Simulation summary

Compound; Case; Functional; Remark; ¹⁷O C_Q [MHz]; Electric field gradient asymmetry parameter
low-density amorphous InGaZnO4 (5.24 g/cm³); "O atom (bonded to 3 In; 3.95 Å from the defect) at interstitial H (charge +1; as a hydroxyl; nearest metals Zn at 2.5 Å, In at 2.7 Å, Ga at 3.2 Å, Ga at 3.4 Å and Zn at 3.5 Å)"; DFT (r2SCAN); "such values missed their lab check; a learned potential made the glass"; 4.71; 0.61